DFT results

ZrSiO4 (F-43m, No. 216) by SevenNet-l3i5 (machine-learned potential) -> min. optical phonon freq. at Γ (imag. as negative) 52.36 cm^-1
Fe4Ni3 (Immm, No. 71) by SevenNet-l3i5 (machine-learned potential) -> min. optical phonon freq. at Γ (imag. as negative) 76.00 cm^-1